DFT results

O vacancy with added F near the interface of nitrided SiO2 on the polar faces of 4H-SiC, 0.6 Å into the amorphous SiO2 from interface 2, the C face, (000-1), of 4H-SiC against nitrided SiO2 by DFT-HSE06 (remark: one site in one model; its depth differs with its charge; this method missed its lab check) → C-13 Fermi contact hyperfine constant A_iso of the most spin-polarized atom, charge state 0 105.9 MHz